{"compound": "bare TiN(100)", "system": "surface Ti atom (bonded to 5 N, and to O of the adsorbate; level with the adsorbate-free surface's top heavy atom; one of 2 alike) beside reacted BuPO3H2 (split into C4H10O3P (on Ti) and H (on Ti)), coverage 0.56 per nm²", "method": "r²SCAN ΔSCF on r²SCAN+rVV10 geometries", "remark": "its lab check passed, but had no case like this; its calibration, in a metal, may not carry over; other products may be lower", "core-level Ti 2p3/2 binding energy (from the Fermi level, calibrated to one measured line) [eV]": 455.26}
{"compound": "hydroxylated (001) face of anatase-phase TiO2 bearing 4.7 terminal OH groups per square nanometer", "system": "surface Ti atom (bonded to 6 O; 1.5 Å below the adsorbate-free surface's top heavy atom) beside intact adsorbed SiH2Cl2, coverage 0.78 per nm²", "method": "r²SCAN ΔSCF on r²SCAN+rVV10 geometries", "remark": "its lab check passed, but had no case like this; the real surface's full reconstruction is left out; partly dissociated, with a bond stretched by over 18%; its calibration, in a metal, may not carry over; less sure for a transition metal in a compound", "core-level Ti 2p3/2 binding energy (from the vacuum level of the adsorbate-free surface, calibrated to one measured line) [eV]": 463.35}